Task: estimate the DD-r²SCAN result for the Ge_Si-N_Si associate in diamond cubic Si (net spin moment: 1 μB for charge 0, 0 μB for charge -1) (remark: such values missed their lab check).
Answer: PL band width W(0 K) for hole capture by the -1 state 0.18 eV

Q: What does optB88-vdW//rev-vdW-DF2 give for Al(CH2CHCH2)Cl2 adsorbed on Al-terminated Ni2Al3(10-11) (remark: the same calculation in rev-vdW-DF2 missed its lab check)?
A: The Ead (negative = bound) is -2.86 eV and the formation energy (reference phases: Al(s), CH4(g), HCl(g), H2(g)) is -1.90 eV.

Task: estimate the r²SCAN with semicore states result for a Ga atom (bonded to 4 O at 1.82 to 1.94 Å) in amorphous Ga-Zn oxide (Ga:Zn = 2:1) (defect-free, quenched sample 6) (remark: such values missed their lab check; a learned potential made the glass).
Answer: C_Q (e²qQ/h) of ⁷¹Ga -23.6 MHz

Task: estimate the r²SCAN on r²SCAN+rVV10 geometries result for an O atom (in OH; bonded to H, and to 2 Ga of the surface) of the adsorbed product of the step H2O → OH* + H* (H2O dissociates at a bond to H) on bare β-Ga2O3 (010) surface (areal coverage of 0.73 per square nanometer) (remark: the surface is metastable, as it has a lower form; the product may have lower forms).
Answer: ground-state partial charge on O from Bader analysis -1.27 e, Bader atomic charge q(O) in the core-hole final state, hole charge counted -0.80 e and adsorbate's uptake of Bader electrons in response to core ionisation (overstates the charge transfer) 0.36

Q: What does PBEsol on r²SCAN geometries give for interstitial Bi in amorphous Ru37Ta37N26 (relaxed from the largest voids, site-averaged) (remark: not checked against measurements; a learned potential made the glass)?
A: The formation energy in the Bi-rich limit (bulk Bi reference) is 2.23 eV.

Task: estimate the optB88-vdW//rev-vdW-DF2 result for CH2NH2* dissociation to CH2NH* and H* on NiSi(010) with mixed Ni/Si termination (indexed with b < a < c) (remark: not checked against measurements).
Answer: reaction energy with each species adsorbed separately -0.22 eV

Q: What does r²SCAN ΔSCF give for the C_Si-Ti_Si associate in β-Si3N4 (charge -2, atom: Ti with 4 N at 1.91 to 2.03 Å and 1 C at 2.19 Å, part of the defect) (remark: such values missed their lab check, which had only other elements; the ground state's spin is unsure)?
A: The Ti 2p core-level binding energy shift relative to substitutional Ti on the Si site in charge state 0 is -2.06 eV, the Ti 2p initial-state CLS vs. Ti_Si (q = 0) is -1.77 eV and the final-state component of the Ti 2p CLS (vs. Ti_Si with q = 0) is -0.29 eV.

Task: estimate the HSE06 on r²SCAN geometries result for an O atom (of a hydroxyl; neighbours Zn at 1.98 Å (which has 4 O), Zn at 2.12 Å (5 O), In at 2.21 Å (6 O); H at 1.026 Å; 1.03 Å from the defect) at interstitial H (charge +1; as a hydroxyl; nearest metals Zn at 2.5 Å, Zn at 2.5 Å, In at 2.7 Å, In at 2.7 Å and In at 2.8 Å) in indium zinc oxide (amorphous, 5 In per 1 Zn) (remark: such values missed their lab check; a learned potential made the glass; the sign means little, as η is near 1).
Answer: ¹⁷O quadrupole coupling constant (C_Q) 3.52 MHz and quadrupolar asymmetry 0.80

Q: What does HSE06 hybrid DFT give for a threefold-coordinated C atom (Si_3≡C•) near the interface of SiO2 on polar 4H-SiC faces (0.8 Å into the 4H-SiC from interface 2, the C face, (000-1), of 4H-SiC against SiO2, total charge +1, reaction: among the atoms of C-H + H in a bond of the channel, a step that breaks C-H and Si-H and forms C-H and C-Si) (remark: one path at one site in one model; the products have a lower arrangement; this method missed its lab check)?
A: The ΔE (final state − neutral dangling bond − gas-phase H2 − hole at 4H-SiC valence-band maximum) is -1.97 eV.

Task: estimate the optB88-vdW on rev-vdW-DF2 geometries result for an ordered monolayer of the carboxylic acid C12H25NO2 (R-COOH → RCOO* + ½ H2, R = 11-aminoundecyl) on clean Ni(111) single-crystal surface (Γ = 3.85 molecules nm⁻², 1/cell) (remark: not checked against measurements; uncertain by about 0.2 μB).
Answer: change in spin moment of the ferromagnetic slab upon adsorption 0.1 μB per molecule

Task: estimate the transition-state theory with Eckart tunneling on ωB97M-V//ωB97X-D3(BJ) result for the gas-phase protolysis Ti(CH3)2Cp2 + N2H4 → Ti(NH2NH)(CH3)2Cp + CpH (remark: this method missed its lab check on rates).
Answer: log₁₀ reaction probability per collision (100 °C, high-pressure limit) -17.7, log₁₀ reaction probability per collision (200 °C, high-pressure limit) -15.1, log₁₀ reaction probability per collision (300 °C, high-pressure limit) -13.3 and log₁₀ reaction probability per collision (400 °C, high-pressure limit) -12.0

Task: estimate the CCSD(T)//ωB97X-D3(BJ) result for the gas-phase dissociative electron attachment e⁻ + SiEt4 → SiEt3⁻ + C2H5 (remark: not checked against measurements).
Answer: thermochemical reaction threshold ΔE(0 K) 2.73 eV